Simulation summary

Formula, Space group, Theory, Remark, Energy of mixing from Ga3AlP3Sb and In3AlP3Sb in the Pmm2 structure [meV/atom]
ordered In0.625Ga0.125Al0.25P0.75Sb0.25, "Fmm2, orthorhombic", PBEsol, -, 2.455
ordered In0.5Ga0.25Al0.25P0.75Sb0.25, "Pmm2, orthorhombic", SCAN, doubtful: it includes the strain energy of another functional's geometry, 6.674